Within r²SCAN+rVV10//rev-vdW-DF2, the H-elimination step cyclo[C(CHCH₂)CHCHCHCHCH]* → cyclo[C(CHCH)CHCHCHCHCH]* + H* on an Ru(101̄5) slab (remark: not checked against measurements) is found to have a ΔE_rxn (species adsorbed separately) of -0.20 eV.
Within RPBE//rev-vdW-DF2, the reaction NH2* + O* → NH* + OH* on Mo(111) (remark: not checked against measurements) is found to have a ΔE_rxn (species adsorbed separately) of 0.37 eV.